Computed values

Cu$_{3}$Ga (Fm-3m), at the lattice parameters of Co$_{3}$Ga by WC => theoretical band-gap energy 0.0 eV
zircon-type BiVO$_{4}$, under biaxial strain of -1.6% in the (100) plane by hybrid DFT (HSE06) => theoretical band-gap energy 3.8 eV